Calculated properties

- Fe2SrP4O14 in P-1, +3% equibiaxial strain in (001): DFT-PBEsol (remark: not the ground state; doubtful) electron effective mass m* 6.47 mₑ
- Ti3MoGe4 in R3: DFT-PBEsol mass per unit volume 7.060 g/cm³, nearest-neighbor distance averaged over all atoms 2.562 Å, a 7.104 Å, c-axis lattice parameter 8.557 Å, average distance from the Ti site to its 13 nearest neighbors 2.862 Å
- WVS4 in P2_1/c, under 5 GPa pressure: DFT-PBE a 5.841 Å, lattice parameter b 5.849 Å, c-axis lattice parameter 5.844 Å, mass per unit volume 6.043 g/cm³, nearest-neighbor distance averaged over all atoms 2.390 Å, average distance from the W site to its 6 nearest neighbors 2.398 Å
- BiSbSeTe2 in R3m: PET-MAD-S 1.6+D3(BJ) (machine-learned potential) polycrystalline shear modulus in the Voigt-Reuss-Hill approximation 18.91 GPa, VRH-averaged elastic modulus E 47.29 GPa, single-crystal elastic constant C11 68.12 GPa, single-crystal elastic constant C12 20.11 GPa, single-crystal elastic constant C13 19.20 GPa, single-crystal elastic constant C33 39.90 GPa